Computed values

With DFT-PBEsol, we obtain for HAlSeO5 [C2/c, no. 15] an electron band mass of 0.54 mₑ. With r2SCAN+SOC, we obtain for TiCoNi2 [P4/mmm] (-2% biaxial strain in the (001) plane) a magnetic moment per atom of 0.2 μB per atom.